Task: estimate the PET-MAD-S 1.6 (machine-learned potential) result for a neutral Cl vacancy (site 1 of 3) in Ru2Cl5I in Amm2 (32-atom cell, from the pure elements) (remark: doubtful: it includes the strain energy of another functional's geometry).
Answer: formation energy E_f 2.6 eV

Task: estimate the r2SCAN+D3(BJ)-ATM result for a neutral P antisite on the As site (site 2 of 6) in ordered GaP0.25As0.75 in P3m1, No. 156 (48-site supercell, all Δμ = 0 relative to the elemental phases) (remark: doubtful: it includes the strain energy of another functional's geometry).
Answer: formation energy E_f -0.1 eV

Task: estimate the r2SCAN+rVV10 result for the BPSe4 (100) surface in I-4, No. 82 (film thickness 5.6 Å).
Answer: electron affinity χ 4.3 eV

Task: estimate the DFT-LDA result for MoBiO4 in Pnc2, No. 30 (remark: doubtful: it includes the strain energy of another functional's geometry).
Answer: formation energy from the elements -1.7 eV/atom

Q: What does DFT (PBEsol) give for a neutral Au vacancy (site 1 of 4) in Pd2Au8Al in P-1 (33-atom cell, from the pure elements)?
A: The formation energy E_f is 0.9 eV.

Task: estimate the r2SCAN meta-GGA result for the CuSnSb2 (110) surface in I-42d, No. 122 (film thickness 10.9 Å).
Answer: density of electronic states g(E) within roughly 0.2 eV on either side of the Fermi level 0.321 states/eV per atom

Task: estimate the SCAN+rVV10 result for a neutral vacant Ge site (next to 6 Hf and 3 Ti) in HfTiGe in P31m, No. 157 (27 atoms/cell).
Answer: density of electronic states g(E) within roughly 0.4 eV on either side of the Fermi level 0.694 states/eV per atom

Task: estimate the r2SCAN meta-GGA result for LiAgMoO4 in I-4.
Answer: formation energy from the elements -1.8 eV/atom

Task: estimate the SG4 result for the (001) surface of In2SnO5 in Cmcm (5.2 Å film).
Answer: electron affinity χ 4.5 eV

Q: What does DFT (PBEsol) give for Hf4Zr12AsP15 in I4/mmm, No. 139?
A: The density of electronic states g(E) within roughly 0.4 eV on either side of the Fermi level is 0.442 states/eV per atom.

Task: estimate the PBE0 result for a substitutional O impurity at the N site in H4MnAs3NS6 in R3, No. 146 (1 out of 4).
Answer: total magnetization of the cell 19 μ_B and maximum local spin moment 4.486 μ_B

Task: estimate the DFT (PBEsol) result for the Ti2TaW2Mo4 (100) surface in C2/m, No. 12 (film thickness 6.4 Å).
Answer: density of electronic states g(E) within roughly 0.2 eV on either side of the Fermi level 1.034 states/eV per atom

Q: What does DFT (PBEsol) give for the Cu2HgSiS2Se2 (110) surface in Fmm2, No. 42 (film thickness 11.1 Å)?
A: The surface energy γ is 0.5 J m⁻².

Q: What does DFT-LDA give for the Au3InSbBi (001) surface in P2_1/m, No. 11 (film thickness 8.8 Å) (remark: doubtful: it includes the strain energy of another functional's geometry)?
A: The surface energy γ is 0.5 J m⁻².

Task: estimate the optB88-vdW result for a substitutional La impurity at the Sc site (14-fold site) in Sc3VRu4 in P4/mmm, No. 123 (1 out of 12).
Answer: density of electronic states g(E) within roughly 0.4 eV on either side of the Fermi level 0.595 states/eV per atom

Task: estimate the DFT (PBEsol) result for neutral Ar in an interstitial position in ScIrBi in F-43m, No. 216 (24-site supercell, all Δμ = 0 relative to the elemental phases).
Answer: formation energy E_f 3.9 eV

Task: estimate the TM result for the ThAsS (100) surface in P4/nmm, No. 129 (film thickness 6.0 Å).
Answer: work function φ 3.4 eV

Task: estimate the r2SCAN+D3(BJ) result for a substitutional Ga impurity at the Mo site in TaWMo2Se8 in Imm2, No. 44 (1 out of 4).
Answer: substitution energy E_sub 3.8 eV

Task: estimate the r2SCAN meta-GGA result for a substitutional Hf impurity at the Nb site in wolframite-type scandium orthoniobate (1 out of 4).
Answer: a-axis length 4.845 Å, length of lattice vector b 5.701 Å, cell length c 5.140 Å, doped-site bond distance d_avg, averaged over the 6 nearest neighbours 2.087 Å and ΔV/V (per-atom volumes) 1.662 %

Task: estimate the PBE0 result for HgP2 in P4_32_12, No. 96.
Answer: calculated largest spacing between adjacent energy levels near the Fermi level 2.502 eV and calculated HOMO-LUMO gap 2.502 eV

Q: What does DFT (PBEsol) give for Co substituting for Pt in Ca3Pt2Ga4 in C2/m (1 in 6)?
A: The substitution energy E_sub is 2.0 eV.

Task: estimate the r2SCAN meta-GGA result for the (10-10) surface of FeCo5 in P-3m1 (6.8 Å film) (remark: doubtful: the cells may differ in a second way, such as a distortion that only some of them made, so their differences needn't come from the stated change).
Answer: work function φ 4.7 eV

Task: estimate the HSE06 hybrid DFT result for a substitutional Sr impurity at the K site (8-fold site) in K3ZnF6 in I4/m, No. 87 (1 out of 9).
Answer: density of electronic states g(E) within roughly 0.4 eV on either side of the Fermi level 0.388 states/eV per atom

Task: estimate the DFT (PBEsol) result for Ni2Cu2Al3 in R3m, No. 160.
Answer: mean atomic volume 13 Å^3/atom